Calculated properties

Compound, Case, Functional, Remark, Result
Cl_O in amorphous In-Ga-Zn-O (In:Ga:Zn = 4:2:3), avg. over sites, HSE06 (relaxed in HSE06), "a learned potential made the glass; not checked against measurements; some of the neutral vacancies are shallow in r2SCAN, and may ionise in a larger cell", "Fermi level, counted upwards from the conduction band minimum, at which the ion takes two electrons and parts into a neutral O vacancy and a distant ion (charge +1) 0.49 eV"
elementary step Si2H6* → SiH3SiH2* + H* on Mo3Si(110) (Si termination) with CO pre-adsorbed at 3.0 per nm², A = 1.35 nm², RPBE//rev-vdW-DF2, the saddle has no imaginary mode on a rigid slab, "energy of the transition state relative to the gas-phase reactant -0.67 eV; energy of the transition state less that on the clean surface, both relative to the gas -0.06 eV"
amorphous InGaZnO_x (In/Ga/Zn molar ratio 1/3/6), "Zn atom (bonded to 4 O; 3.58 Å from the defect) at interstitial H (charge -1; as H on metal; nearest metals Ga at 1.6 Å, Ga at 2.0 Å, Ga at 2.9 Å, In at 3.0 Å and Zn at 3.3 Å)", LAK on r2SCAN geometries, such values missed their lab check; a learned potential made the glass; usually not the lowest form at this charge, quadrupole coupling C_Q of ⁶⁷Zn 9.3 MHz
P_Si–H complex near the Si(001)/SiO2 interface, 2.7 Å on the silicon side of interface no. 1, DFT-HSE06, one site in one model; one charge is only metastable; includes a wider rearrangement of the stack; its depth differs with its charge; this method missed its lab check, transition level above valence band of Si (+2/0) -0.58 eV; transition level above valence band of Si (+1/0) -1.50 eV
the reaction Ti(CH3)2Cp2* → Ti(CH3)2(Cp)* + (Cp)* on Si-terminated C54-TiSi2(111) precovered with 8.8 Cl per nm², 1.82 nm² cell, RPBE//rev-vdW-DF2, "the barrier may be far too high, as the path may not begin at the reactant's lowest pose; the surface itself rearranges; counts from the reactant's rearranged layer; the top may be too high, as its layer is in a higher form than the reactant's; may include a further rebuilding of the surface; a lower path may have been missed; only an estimate, as no saddle converged", energy of the transition state relative to the gas-phase reactant 3.14 eV
α-cristobalite SiO2(101) with 4.9 single silanols per nm², "reaction O-H* + ZrBr4 → O-ZrBr3* + HBr (first ligand exchange), 1.63 nm² cell", transition-state theory on r2SCAN+rVV10, this method missed its lab check on barriers, "log10 of the rate of crossing the barrier in s⁻¹ (from the gas at 1 Torr, per free site, 200 °C) 3.2; log10 of the rate of crossing the barrier in s⁻¹ (from the gas at 1 Torr, per free site, 300 °C) 2.5; log10 of the rate of crossing the barrier in s⁻¹ (from the gas at 1 Torr, per free site, 400 °C) 2.1; log10 of the rate constant of crossing the barrier in s⁻¹ (from the adsorbed state, 100 °C) 3.5; log10 of the rate constant of crossing the barrier in s⁻¹ (from the adsorbed state, 200 °C) 5.5; log10 of the rate constant of crossing the barrier in s⁻¹ (from the adsorbed state, 300 °C) 6.7"
C-type scandia, "substitutional Al on the Sc site (Al(Sc)), Sc site surrounded by 6 O atoms averaging 2.12 Å away, m_tot(q = 0) = 0 μB, m_tot(q = -1) = 1 μB", DD-r2SCAN, such values missed their lab check, vertical photoionization energy (electron release from charge -1) 1.91 eV; vertical emission energy if radiative (hole capture at charge -1) 4.80 eV
(2×1)-reconstructed Si(100) surface with each dimer atom capped by a single H, "etch step (*Si)2(*SiH)Si• + F2(g) → (*Si)2(*SiH)SiF + F(g) (the dangling bond taking F from F2), in-plane cell area of 1.18 nm²", r2SCAN+rVV10, this method missed its lab check on barriers; no saddle was found; semilocal DFT tends to lower or remove radicals' barriers, activation barrier (from the start of the path) 0.00 eV
reaction Si2H6* → 2 SiH3* on Ni/Si-terminated NiSi(111) precovered with 1.7 CH2CHCH2 per nm², A = 1.16 nm², rev-vdW-DF2, this method missed its lab check on clean surfaces' barriers; the saddle has no imaginary mode on a rigid slab; the surface itself rearranges; an earlier saddle may be higher, reverse activation barrier from the separately adsorbed products 1.47 eV; energy of the transition state relative to the gas-phase reactant -0.38 eV
zircon (ZrSiO4), "Si vacancy defect (Vac(Si)), total magnetic moment 1 μB for q = -3 and 0 μB for q = -4", DFT-HSE06, one charge is never the lowest (negative U); such values missed their lab check, emission width at 0 K (electron capture at charge -3) 0.64 eV
one F atom on free-standing graphene with a divacancy whose 4 rim atoms each carry one H, TS geometry for crossing the membrane, RPBE-D3(0) on r2SCAN+rVV10 geometries, "the highest hop lies on one face, not in the crossing", net spin moment 0.96 μB
amorphous In-Ga oxide (In:Ga = 2:1), "Ga atom (bonded to 4 O; to 6 O without the defect; 2.61 Å from the defect) at an O vacancy (charge +2; the missing O was bonded to 3 Ga; nearest metals Ga at 2.2 Å, Ga at 2.5 Å, Ga at 2.6 Å, Ga at 2.8 Å and Ga at 3.1 Å)", HSE06 on r2SCAN geometries, such values missed their lab check; a learned potential made the glass; the structure isn't a minimum in HSE06, quadrupole coupling C_Q of ⁷¹Ga 26.7 MHz
4H-silicon carbide, "substitutional P on the C site complexed with a C vacancy defect (P(C)–Vac(C)), kk configuration on C sites, total magnetic moment 0 μ_B for q = +3 and 1 μ_B for q = +2", HSE06 + one-dimensional multiphonon theory, "the pair isn't bound at some charges; the repulsion is overstated; such values missed their lab check badly, and real capture can be far faster", direct multiphonon capture cross-section at 300 K (hole capture at charge +2) 1.2e-19 cm²; direct multiphonon capture cross-section at 150 K (hole capture at charge +2) 3.6e-21 cm²; direct multiphonon capture cross-section at 450 K (hole capture at charge +2) 6.6e-19 cm²; direct multiphonon capture coefficient at 300 K (hole capture at charge +2) 1.1e-12 cm³/s; activation energy of the capture cross-section near 300 K (hole capture at charge +2) 0.12 eV
pristine (111) facet of Rh, "ordered monolayer of the phosphonic acid C18H39O3P (R-PO(OH)2 → RPO3H* + ½ H2, R = octadecyl), molecular coverage 3.22 nm⁻², 1 per periodic cell", rev-vdW-DF2, this kind of calculation missed its lab check; such tilts were far too large, tilt of the tails from the surface normal 55 degrees
amorphous In-Zn oxide (In:Zn = 2:1), "In atom (bonded to 6 O at 2.08 to 2.37 Å), defect-free, quenched sample 7", LAK on r2SCAN geometries, "such values missed their lab check, which had only other elements; a learned potential made the glass", quadrupole coupling C_Q of ¹¹⁵In -256 MHz
amorphous In-Zn-O with In:Zn = 1:2, "O atom (bonded to 1 In and 3 Zn; 2.68 Å from the defect) at interstitial H (charge +1; as a hydroxyl; nearest metals Zn at 2.2 Å, Zn at 2.5 Å, In at 2.6 Å, In at 2.6 Å and In at 2.8 Å)", LAK on r2SCAN geometries, such values missed their lab check; a learned potential made the glass, quadrupole coupling C_Q of ¹⁷O 3.70 MHz
pristine Ir(111) slab, "band of the antisymmetric Ru-C stretch of CH bonded to two C and Ru (mixed with the skeletal bend at CH bonded to two C and Ru; the higher in wavenumber of 2 such; 3 modes per cell) at the reacting site after the step Ru(EtCp)2 → C14H17Ru* + H* (Ru(EtCp)2 dissociates at a C-H bond of an ethyl's CH3), simulation cell of 1.0 nm²", r2SCAN+rVV10, not checked against measurements; the product may have lower forms, "infrared intensity (per cell, field normal to the surface) 15 km/mol"
"slab model of the antipolar orthorhombic Pbca HfO2 (210) surface (free-standing, 3 cation layers)", "indices based on a 10.0 × 5.2 × 5.0 Å unit cell, bare surfaces", HSE06 on r2SCAN+rVV10 geometries, not checked against measurements; it may have no barrier to the lower form; only metastable; the k-mesh can miss a band edge, "electron affinity (from the bulk band edge, face with the higher vacuum level) 1.01 eV"
"shorted parallel-plate capacitor made of (0001)-oriented WZ Al0.67Sc0.33N and (111)-oriented, titanium-terminated TiN electrodes", "8 cation planes thick, ordered alloy with zigzag chains of the rarer cation, rock-salt TiN strained to fit the film, abrupt single-domain model, with Mo in place of the metal of the electrode's first plane at its top interface, at the bottom electrode", PBEsol with a finer k-mesh on r2SCAN+rVV10 geometries, the same calculation in r2SCAN+rVV10 missed its lab check; the electrode is strained by up to 5.6%; an electrode reconstructed; includes any change in the interface's bonding, change in the electron barrier on polarization switching (pointing away from the electrode minus toward it) -0.92 eV
interstitial H in amorphous In-Y oxide (In:Y = 5:1), mean over sites, DFT-HSE06, a learned potential made the glass; not checked against measurements; only 4 of 12 sites gave a value; a larger cell would probably lower r2SCAN's barrier at some sites, "lowest single-hop barrier (charge -1, from H on metal to a hydroxyl) 1.05 eV"
gaseous SeCl(OtBu), name: (tert-butoxo)chloroselenium, CCSD(T)//ωB97X-D3(BJ), not checked against measurements, vertical ionization energy 8.68 eV; adiabatic electron affinity 1.64 eV; anion vertical detachment energy 3.45 eV
monoclinic zirconium dioxide, "substitutional Ge on the Zr site (Ge(Zr)), zero net charge", DFT-HSE06, -, distance from Ge to O (the 4th nearest O) 1.93 Å; stretching force constant between Ge and O (the 4th nearest O) 4.4 eV/Å²; distance from Ge to O (the 5th nearest O) 1.96 Å; stretching force constant between Ge and O (the 5th nearest O) 3.0 eV/Å²; distance from Ge to O (the 6th nearest O) 2.23 Å; stretching force constant between Ge and O (the 6th nearest O) -4.6 eV/Å²
PtS2/CuGaP2Se6 heterostructure (monolayer on polar monolayer), "(√3×√3)R30° on (1×1), polar layer strained to fit, with PtS2 on its Cu-bearing face and its dipole pointing toward that face", HSE06 on r2SCAN+rVV10 geometries, "not checked against measurements; the polarity is only the starting one, as the polar layer doesn't keep both", valence band offset (PtS2's edge minus the polar layer's) -1.162 eV; valence band edge of PtS2 relative to the vacuum below the polar layer -6.653 eV; conduction band offset (PtS2's edge minus the polar layer's) -0.189 eV; conduction band edge of PtS2 relative to the vacuum below the polar layer -4.091 eV
decomposition of surface-bound RuO4 to surface-bound RuO3 and O on Ru(10-15) with 5.9 coadsorbed Si atoms per nm², A = 1.35 nm², harmonic transition-state theory on rev-vdW-DF2, "this method missed its lab check on clean surfaces' barriers; the barrier may be far too high, as the top wasn't joined to the reactant; no saddle, as the path falls straight to the products; may be too fast, as any rise to the separated fragments isn't counted", log10 of the forward rate constant in s⁻¹ (200 °C) 8.3; log10 of the forward rate constant in s⁻¹ (300 °C) 9.1; log10 of the forward rate constant in s⁻¹ (400 °C) 9.7; log10 of the reaction probability per collision from the gas (300 °C) 0.0